Calculated properties

(110) Heusler ThAu₂In surface, film thickness 10.0 Å | HSE06 | calculated energy band gap 0.00 eV